crystal & space group & system & method & remark & result \\
\hline
Nb$_3$CN$_2$ & R32 & Ta dopant on a Nb site (site 1 of 2), 1 in 24 & r²SCAN+SOC & - & DOS near E$_F$ (about ±0.4 eV) 0.350 states/eV per atom \\
Mg-Al-Pd-Cu compound Mg$_{19}$AlPd$_8$Cu$_4$ & Cm & - & LDA & - & DOS near E$_F$ (about ±0.4 eV) 0.338 states/eV per atom \\
Rh-Pt-Pd compound Rh$_3$Pt$_4$Pd & C2/m & Ag dopant on a Rh site (next to 8 Pt and 4 Rh), 1 in 12 & r2SCAN & - & DOS near E$_F$ (about ±0.4 eV) 1.482 states/eV per atom \\
zirconium tungsten aluminum carbide (Zr$_3$W$_3$Al$_2$C$_4$) & P3m1 & neutral missing Al atom (next to 6 Al, 3 W and 3 Zr), 48-atom cell & HSE06 & - & DOS near E$_F$ (about ±0.4 eV) 0.391 states/eV per atom \\
iridium molybdenum oxide (IrMoO$_5$) & Amm2 & Ta dopant on a Mo site, 1 in 4 & PBEsol & doubtful: the average over energy may be far from the value at the Fermi level itself, and can even change the other way & DOS near E$_F$ (about ±0.4 eV) 0.271 states/eV per atom \\
Si$_2$GeSb$_3$Te$_9$ & Cm & - & r²SCAN+rVV10 & - & DOS near E$_F$ (about ±0.4 eV) 0.401 states/eV per atom \\
Zr-Mo-Rh compound Zr$_2$MoRh & P4/mmm & neutral missing Rh atom, 32-atom cell & r²SCAN+D3(BJ)-ATM+SOC & - & DOS near E$_F$ (about ±0.4 eV) 0.814 states/eV per atom \\
Ta-W-Cr compound Ta$_4$WCr & P4/mmm & - & r2SCAN & - & DOS near E$_F$ (about ±0.4 eV) 1.004 states/eV per atom \\
half-Heusler TiNiSb & - & Pt dopant on a Ni site, 1 in 8 & LDA & - & DOS near E$_F$ (about ±0.4 eV) 1.322 states/eV per atom \\
Zr$_3$AlC$_2$ MAX phase & P6$_3$/mmc & B dopant on a C site, 1 in 16 & HSE12s & - & DOS near E$_F$ (about ±0.4 eV) 0.233 states/eV per atom \\
Ta-W-Mo compound TaW$_5$Mo$_2$ & Pbam & - & optB88-vdW & - & DOS near E$_F$ (about ±0.4 eV) 0.475 states/eV per atom \\
HfZrCGe & P$\bar{6}$m2 & neutral Zr-on-Ge antisite (next to 6 Hf), 32-atom cell & r²SCAN+SOC & - & DOS near E$_F$ (about ±0.4 eV) 0.406 states/eV per atom \\
Ta-W compound Ta$_7$W$_5$ & Cmmm & Mo dopant on a W site (next to 7 Ta and 7 W), 1 in 10 & r2SCAN & - & DOS near E$_F$ (about ±0.4 eV) 0.795 states/eV per atom \\
Ni-Cu-Al compound NiCu$_3$Al$_6$ & P3m1 & neutral missing Al atom (site 1 of 6), 30-atom cell & r2SCAN & - & DOS near E$_F$ (about ±0.4 eV) 0.185 states/eV per atom \\
MoPt6Pd & P4/mmm & - & WC & - & DOS near E$_F$ (about ±0.4 eV) 0.988 states/eV per atom \\
Ti-Nb-Mo-Al compound TiNb$_2$Mo$_4$Al & C2/m & - & HSE06 & doubtful: the average over energy may be far from the value at the Fermi level itself, and can even change the other way & DOS near E$_F$ (about ±0.4 eV) 0.730 states/eV per atom \\
MnAu2Al & P63/mmc & - & OFR2 & - & DOS near E$_F$ (about ±0.4 eV) 0.324 states/eV per atom; spin polarisation in the vicinity of the Fermi level -17.29 %; maximum spin magnetic moment on a single atom 4.137 μ_B \\
ordered PtS$_{0.25}$SeTe$_{0.75}$ & Pm & - & rev-vdW-DF2 & - & DOS near E$_F$ (about ±0.4 eV) 0.301 states/eV per atom \\
ordered Hf$_{0.2}$Zr$_{0.8}$C & I4/mmm & neutral missing C atom (next to 4 Hf and 2 Zr), 50-atom cell & SOGGA & - & DOS near E$_F$ (about ±0.4 eV) 0.162 states/eV per atom \\
Sn$_7$Ge$_3$Si$_4$ & P1 & neutral missing Si atom (site 1 of 4), 42-atom cell & HSE06 & doubtful: a label or description may not fit the structure that was computed & DOS near E$_F$ (about ±0.4 eV) 0.175 states/eV per atom \\
Ag2CuSbS4 & I-42m & Se substituting for S, 1 in 16 & PBEsol & doubtful: the average over energy may be far from the value at the Fermi level itself, and can even change the other way & DOS near E$_F$ (about ±0.4 eV) 0.291 states/eV per atom \\
Sc-Cu-Bi compound Sc$_2$Cu$_2$Bi & P4/mbm & neutral N in an interstitial position, 30-atom cell & LDA & - & DOS near E$_F$ (about ±0.4 eV) 0.536 states/eV per atom \\
Nb-V compound Nb$_8$V & I4/mmm & - & LDA & - & DOS near E$_F$ (about ±0.4 eV) 1.438 states/eV per atom \\
SnPbSi6C4Ge4 & Amm2 & - & HSE06 & - & DOS near E$_F$ (about ±0.4 eV) 0.216 states/eV per atom \\
Mn-Zn-Ga compound Mn$_2$Zn$_5$Ga & Pbam & neutral missing Mn atom, 32-atom cell & PBEsol & - & DOS near E$_F$ (about ±0.4 eV) 0.481 states/eV per atom; spin polarisation in the vicinity of the Fermi level -12.48 %; net spin magnetic moment per cell 16.43 μ_B; maximum spin magnetic moment on a single atom 2.835 μ_B \\
MnCo4Ga3 & R-3m & - & MGGAC & - & DOS near E$_F$ (about ±0.4 eV) 0.592 states/eV per atom; spin polarisation in the vicinity of the Fermi level 1.31 %; maximum spin magnetic moment on a single atom 3.479 μ_B \\
AuInSn & P42/mmc & - & optB88-vdW & - & DOS near E$_F$ (about ±0.4 eV) 0.374 states/eV per atom \\
Nb-W-Mo-Co compound NbWMoCo$_5$ & Amm2 & - & r2SCAN & - & DOS near E$_F$ (about ±0.4 eV) 0.879 states/eV per atom; spin polarisation in the vicinity of the Fermi level -8.35 %; maximum spin magnetic moment on a single atom 1.406 μ_B \\
ordered ZrS$_{1.25}$Se$_{0.25}$Te$_{0.5}$ & Pm & As dopant on a S site (site 5 of 5), 1 in 15 & HSE06+D3(BJ) & - & DOS near E$_F$ (about ±0.4 eV) 0.105 states/eV per atom \\
ordered Hf$_{0.5}$Zr$_{0.5}$Ag & Cmm2 & - & r²SCAN+SOC & - & DOS near E$_F$ (about ±0.4 eV) 0.503 states/eV per atom \\
titanium molybdenum nickel silicide (TiMoNi$_4$Si$_9$) & Cm & - & PBEsol & - & DOS near E$_F$ (about ±0.4 eV) 0.412 states/eV per atom \\
Rh3Zn & R-3m & Au substituting for Zn (site 2 of 2), 1 in 9 & LDA & - & DOS near E$_F$ (about ±0.4 eV) 1.250 states/eV per atom \\